{"compound": "B5 N6 Sb1", "space_group": "Amm2", "method": "PBE+D3(BJ)", "density [g/cm³]": 3.418, "mean distance to the nearest neighbour [Å]": 1.502, "lattice constant a [Å]": 6.574, "lattice constant b [Å]": 2.603, "lattice constant c [Å]": 14.75, "mean distance from the Sb site to its 3 nearest neighbours [Å]": 1.976}